First-principles data

1. C36 HfFe₂: r2SCAN number of electrons in occupied 5d states per Hf atom 3.2, occupied Hf 5d band center relative to the Fermi level -2.39 eV, number of electrons in occupied 3d states per Fe atom 6.7, occupied Fe 3d band center relative to the Fermi level -2.53 eV
2. SrMg₄Sn₂ (P4₂/mnm, No. 136): r2SCAN ρλ figure of merit along the worst transport axis 32.1 ×10⁻¹⁶ Ω m²
3. Sc₄Rh₂AuIn (R-3m, No. 166): r2SCAN electric field gradient Vzz at Rh 0.76 ×10²¹ V/m², EFG asymmetry (Rh) 0.00, electric field gradient Vzz at In -2.56 ×10²¹ V/m², EFG asymmetry (In) 0.00, magnitude of CQ(In) 47.7 MHz, highest In NQR frequency 7.96 MHz
4. La₃Ag₂Zn₃ (Cmcm, No. 63): r2SCAN interband contribution to ε2 at 0.5 eV 103, interband contribution to ε2 at 0.75 eV 70, interband contribution to ε2 at 1 eV 49, interband contribution to ε2 at 1.25 eV 30, interband contribution to ε2 at 1.5 eV 22, interband contribution to ε2 at 2 eV 14
5. Rb₄AgAuBi₂ (C2/m, No. 12): r2SCAN+rVV10 E_hull 0.0 meV atom⁻¹, cohesion energy 2.36 eV/atom, crystallographic density Dx 5.80 g cm⁻³, formation energy per atom including spin-orbit coupling -0.420 eV/atom
6. Pd₄InSb (Pnma, No. 62): r2SCAN average Bader charge of Pd -0.31 e, average Bader charge of In 0.67 e, average Bader charge of Sb 0.57 e
7. Cs₂PbIBrCl₂ (I4mm, No. 107): r2SCAN shifted to the HSE06 gap + SOC calculated absorption onset relative to the band gap 0.00 eV, energy at which direct absorption first reaches 10 per micrometre 3.56 eV, direct optical absorption coefficient α at λ = 589 nm 0.00 per μm, ideal solar conversion efficiency of a 0.5 micron thick PV cell without phonon-assisted absorption 16.4 %
8. Li₂V₃WN₆ (C2/m, No. 12): r2SCAN V–N nearest-neighbor distance 1.95 Å, Li–N nearest-neighbor distance 2.04 Å, W–N nearest-neighbor distance 2.05 Å
9. Ta4InSiC2 (P-6m2): r2SCAN color coordinate L* 76, CIE a* 1, CIE 1976 b* coordinate 4, chroma in the CIE L*a*b* colour space 4
10. SrCaPt₂Ga₄ (Amm2, No. 38): r2SCAN density of electronic states at εF 0.40 per eV per atom
11. Li₃Tl₃PdO₈ (R-3m, No. 166): r2SCAN electric field gradient Vzz at Li 0.118 ×10²¹ V/m², EFG asymmetry (Li) 0.91, magnitude of CQ(Li) 0.114 MHz, highest Li NQR frequency 0.064 MHz, electric field gradient Vzz at Tl 20.7 ×10²¹ V/m², EFG asymmetry (Tl) 0.01
12. Ba₂Zn₄In₃Sn (P-4m2, No. 115): r2SCAN cell volume per atom 25.5 A^3/atom
13. Cu6Fe2SnS8 (P-4m2): r2SCAN shifted to the HSE06 gap calculated absorption onset relative to the band gap 0.33 eV, energy at which direct absorption first reaches 10 per micrometre 1.55 eV, direct optical absorption coefficient α at λ = 589 nm 52 per μm, ideal solar conversion efficiency of a 0.5 micron thick PV cell without phonon-assisted absorption 23.5 %
14. La₄Ti₂O₄Se₅ (Cmc2₁, No. 36): r2SCAN cell volume per atom 20.7 A^3/atom
15. C16H38I2N4O2 (P-1): r2SCAN+rVV10 shear modulus G 6.4 GPa, elastic modulus 16.5 GPa, Poisson's ratio ν 0.29, crystallographic density Dx 1.77 g cm⁻³, bulk modulus (K) 13.2 GPa, universal anisotropic index 0.99
16. TaCoAu (I4mm, No. 107): r2SCAN Re εr at 633 nm wavelength 22, ε″(633 nm) 29
17. Y₂RuRh (P4/mmm, No. 123): r2SCAN elastic stiffness constant C11 198 GPa, elastic stiffness constant C12 83.2 GPa, elastic stiffness constant C13 74.4 GPa, elastic stiffness constant C33 205 GPa, elastic stiffness constant C44 39.7 GPa, elastic stiffness constant C66 39.5 GPa
18. Hg₂HfCl₅ (P-1, No. 2): r2SCAN+rVV10 Fermi-level DOS including spin-orbit effects 0.06 per eV per atom
19. CeRuSnH2 (P63/mmc): HSE06 calculated energy gap 0.00 eV
20. Sc₂IrPd₃Ge₄ (P-4m2, No. 115): r2SCAN Re εr at 633 nm wavelength -2.1, ε″(633 nm) 21
21. K₃Bi₂(AsO₄)₃ (C2/c, No. 15): HSE06 calculated energy gap 4.95 eV
22. Co₆GeSi (P4/mmm, No. 123): r2SCAN density of electronic states at εF 0.46 per eV per atom
23. HfW₂Mn₉ (R-3m, No. 166): r2SCAN net spin moment 0.00 μ_B/atom
24. Ni₇Pt₂Cu (P-1, No. 2): r2SCAN net spin moment 0.58 μ_B/atom